## tetragonal RbCuTiN2 (P-4m2, #115)
GGA-PBE results
directional harmonic mean hole mass ⟨1/mh*⟩⁻¹: 1.446 mₑ